* gaseous RuCp(CO), name: carbonyl(cyclopentadienyl)ruthenium: G0W0@ωB97X-D3(BJ)//ωB97X-D3(BJ) (remark: not checked against measurements) IE of occupied level 1, numbered from the top with degenerate levels merged 6.6 eV, IE of occupied level 2, numbered from the top with degenerate levels merged 7.2 eV, IE of occupied level 3, numbered from the top with degenerate levels merged 7.6 eV, IE of occupied level 4, numbered from the top with degenerate levels merged 7.9 eV, IE of occupied level 5, numbered from the top with degenerate levels merged 8.3 eV, IE of occupied level 6, numbered from the top with degenerate levels merged 8.6 eV
* gaseous TaMeCl4, name: tetrachloro(methyl)tantalum: G0W0@ωB97X-D3(BJ)//ωB97X-D3(BJ) (remark: not checked against measurements) IE of occupied level 1, numbered from the top with degenerate levels merged 11.1 eV, IE of occupied level 2, numbered from the top with degenerate levels merged 11.3 eV, IE of occupied level 3, numbered from the top with degenerate levels merged 11.7 eV, IE of occupied level 4, numbered from the top with degenerate levels merged 12.3 eV, IE of occupied level 5, numbered from the top with degenerate levels merged 12.6 eV, IE of occupied level 6, numbered from the top with degenerate levels merged 13.2 eV
* gaseous CoCl2(C2H4), name: dichloro(ethylene)cobalt: G0W0@ωB97X-D3(BJ)//ωB97X-D3(BJ) (remark: not checked against measurements) IE of occupied level 1, numbered from the top with degenerate levels merged 10.2 eV, IE of occupied level 2, numbered from the top with degenerate levels merged 10.5 eV, IE of occupied level 3, numbered from the top with degenerate levels merged 10.7 eV, IE of occupied level 4, numbered from the top with degenerate levels merged 10.8 eV, IE of occupied level 5, numbered from the top with degenerate levels merged 11.3 eV, IE of occupied level 6, numbered from the top with degenerate levels merged 11.5 eV
* gaseous SiF3(StBu), name: (tert-butanethiolato)trifluorosilane: G0W0@ωB97X-D3(BJ)//ωB97X-D3(BJ) IE of occupied level 1, numbered from the top with degenerate levels merged 10.0 eV, IE of occupied level 2, numbered from the top with degenerate levels merged 11.5 eV, IE of occupied level 3, numbered from the top with degenerate levels merged 12.3 eV, IE of occupied level 4, numbered from the top with degenerate levels merged 12.7 eV, IE of occupied level 5, numbered from the top with degenerate levels merged 13.0 eV, IE of occupied level 6, numbered from the top with degenerate levels merged 13.7 eV
* gaseous Cu(nacnac)(NCMe), name: (acetonitrile)(N,N'-dimethyl-2,4-pentanediiminato)copper: G0W0@ωB97X-D3(BJ)//ωB97X-D3(BJ) (remark: not checked against measurements) IE of occupied level 1, numbered from the top with degenerate levels merged 6.7 eV, IE of occupied level 2, numbered from the top with degenerate levels merged 7.7 eV, IE of occupied level 3, numbered from the top with degenerate levels merged 8.9 eV, IE of occupied level 4, numbered from the top with degenerate levels merged 9.0 eV, IE of occupied level 5, numbered from the top with degenerate levels merged 9.2 eV, IE of occupied level 6, numbered from the top with degenerate levels merged 10.1 eV
* gaseous CF2I, name: difluoroiodomethyl radical: G0W0@ωB97X-D3(BJ)//ωB97X-D3(BJ) (remark: not checked against measurements) IE of occupied level 1, numbered from the top with degenerate levels merged 9.4 eV, IE of occupied level 2, numbered from the top with degenerate levels merged 10.7 eV, IE of occupied level 3, numbered from the top with degenerate levels merged 11.2 eV, IE of occupied level 4, numbered from the top with degenerate levels merged 13.8 eV, IE of occupied level 5, numbered from the top with degenerate levels merged 14.5 eV, IE of occupied level 6, numbered from the top with degenerate levels merged 16.1 eV
* gaseous GeMe3(iPr), name: isopropyltrimethylgermane: G0W0@ωB97X-D3(BJ)//ωB97X-D3(BJ) IE of occupied level 1, numbered from the top with degenerate levels merged 9.6 eV, IE of occupied level 2, numbered from the top with degenerate levels merged 10.4 eV, IE of occupied level 3, numbered from the top with degenerate levels merged 12.1 eV, IE of occupied level 4, numbered from the top with degenerate levels merged 12.1 eV, IE of occupied level 5, numbered from the top with degenerate levels merged 13.6 eV, IE of occupied level 6, numbered from the top with degenerate levels merged 14.0 eV
* gaseous Mo(OH)2, name: dihydroxomolybdenum: G0W0@ωB97X-D3(BJ)//ωB97X-D3(BJ) (remark: not checked against measurements) IE of occupied level 1, numbered from the top with degenerate levels merged 8.0 eV, IE of occupied level 2, numbered from the top with degenerate levels merged 8.1 eV, IE of occupied level 3, numbered from the top with degenerate levels merged 9.1 eV, IE of occupied level 4, numbered from the top with degenerate levels merged 11.5 eV, IE of occupied level 5, numbered from the top with degenerate levels merged 11.8 eV, IE of occupied level 6, numbered from the top with degenerate levels merged 12.2 eV
* gaseous SiMe3(dmp), name: (3-dimethylaminopropyl)trimethylsilane: G0W0@ωB97X-D3(BJ)//ωB97X-D3(BJ) IE of occupied level 1, numbered from the top with degenerate levels merged 8.5 eV, IE of occupied level 2, numbered from the top with degenerate levels merged 10.1 eV, IE of occupied level 3, numbered from the top with degenerate levels merged 10.7 eV, IE of occupied level 4, numbered from the top with degenerate levels merged 11.9 eV, IE of occupied level 5, numbered from the top with degenerate levels merged 12.1 eV, IE of occupied level 6, numbered from the top with degenerate levels merged 12.8 eV
* gaseous SbH2(NHMe), name: dihydrido(methylamido)antimony: G0W0@ωB97X-D3(BJ)//ωB97X-D3(BJ) IE of occupied level 1, numbered from the top with degenerate levels merged 9.1 eV
* gaseous Fe(iPr-amd)2, name: bis(N,N'-diisopropylacetamidinato)iron: G0W0@ωB97X-D3(BJ)//ωB97X-D3(BJ) (remark: not checked against measurements) IE of occupied level 1, numbered from the top with degenerate levels merged 6.6 eV, IE of occupied level 2, numbered from the top with degenerate levels merged 7.2 eV, IE of occupied level 3, numbered from the top with degenerate levels merged 7.3 eV, IE of occupied level 4, numbered from the top with degenerate levels merged 7.3 eV, IE of occupied level 5, numbered from the top with degenerate levels merged 7.9 eV, IE of occupied level 6, numbered from the top with degenerate levels merged 8.3 eV
* gaseous Bi(NMe2)3, name: tris(dimethylamido)bismuth: G0W0@ωB97X-D3(BJ)//ωB97X-D3(BJ) IE of occupied level 1, numbered from the top with degenerate levels merged 7.6 eV
* gaseous WH2Cl, name: chlorodihydridotungsten: G0W0@ωB97X-D3(BJ)//ωB97X-D3(BJ) (remark: not checked against measurements) IE of occupied level 1, numbered from the top with degenerate levels merged 8.6 eV, IE of occupied level 2, numbered from the top with degenerate levels merged 8.9 eV, IE of occupied level 3, numbered from the top with degenerate levels merged 9.1 eV, IE of occupied level 4, numbered from the top with degenerate levels merged 11.4 eV, IE of occupied level 5, numbered from the top with degenerate levels merged 11.7 eV, IE of occupied level 6, numbered from the top with degenerate levels merged 12.2 eV
* gaseous TeO2F, name: fluorodioxotellurium: G0W0@ωB97X-D3(BJ)//ωB97X-D3(BJ) (remark: not checked against measurements) IE of occupied level 1, numbered from the top with degenerate levels merged 11.3 eV, IE of occupied level 2, numbered from the top with degenerate levels merged 11.8 eV, IE of occupied level 3, numbered from the top with degenerate levels merged 12.9 eV, IE of occupied level 4, numbered from the top with degenerate levels merged 13.2 eV, IE of occupied level 5, numbered from the top with degenerate levels merged 13.9 eV, IE of occupied level 6, numbered from the top with degenerate levels merged 14.3 eV
* gaseous Ta(O)Me2, name: dimethyloxotantalum: G0W0@ωB97X-D3(BJ)//ωB97X-D3(BJ) (remark: not checked against measurements) IE of occupied level 1, numbered from the top with degenerate levels merged 7.8 eV, IE of occupied level 2, numbered from the top with degenerate levels merged 10.2 eV, IE of occupied level 3, numbered from the top with degenerate levels merged 11.1 eV, IE of occupied level 4, numbered from the top with degenerate levels merged 11.8 eV, IE of occupied level 5, numbered from the top with degenerate levels merged 11.9 eV, IE of occupied level 6, numbered from the top with degenerate levels merged 14.2 eV
* gaseous AsO, name: arsenic monoxide: G0W0@ωB97X-D3(BJ)//ωB97X-D3(BJ) (remark: not checked against measurements) IE of occupied level 1, numbered from the top with degenerate levels merged 8.3 eV, IE of occupied level 2, numbered from the top with degenerate levels merged 12.0 eV, IE of occupied level 3, numbered from the top with degenerate levels merged 12.7 eV, IE of occupied level 4, numbered from the top with degenerate levels merged 13.2 eV, IE of occupied level 5, numbered from the top with degenerate levels merged 17.9 eV, IE of occupied level 6, numbered from the top with degenerate levels merged 18.8 eV